{"formula": "isolated slab with 5 metal-atom layers built from bulk ferroelectric Pca21 HfO₂ in the (111) orientation", "case": "polar c axis, coverage of 5 H₂O per 45 Å² on each face", "xc": "PBEsol on r²SCAN+rVV10 geometries", "remark": "the same calculation in r2SCAN+rVV10 missed its lab check; includes the effect of the field from its faces' net charge", "binding energy per adsorbed H₂O relative to the pristine film (negative for favorable binding) [eV]": -1.074}
{"formula": "isolated slab with 8 metal-atom layers built from bulk ferroelectric Pca21 ZrO₂ in the (011) orientation", "case": "polar along c, each face carrying 4 H₂O per 38 Å² cell, with 1 H⁺ fewer on the positive face and 1 more on the negative face", "xc": "LDA on r²SCAN+rVV10 geometries", "remark": "not checked against measurements; rough, as the bare film leaves this phase", "H₂O uptake energy per cell with respect to the clean slab (negative values favor uptake) [eV]": -11.320}